Computed values

According to rev-vdW-DF2, bromine replacing selenium in hexagonal NbWSe2Te2 (No. 187) (1 in 8) (remark: doubtful: it includes the strain energy of another functional's geometry) has a ΔE_sub of 0.9 eV.
At the PET-MAD-S 1.6 (machine-learned potential) level, S substituting for P (site 3 of 3) in In2PAs (P1) (1 in 6) shows a ΔE_sub of -0.5 eV.
According to PET-OMat-S+D3(BJ) (machine-learned potential), phosphorus replacing sulfur in rhombohedral InAlS3 (No. 161) (1 in 18) has a ΔE_sub of 2.2 eV.
At the PET-OMat-S (machine-learned potential) level, aluminum replacing boron in cubic lanthanum hexaboride (No. 221) (1 in 24) shows a ΔE_sub of 3.5 eV.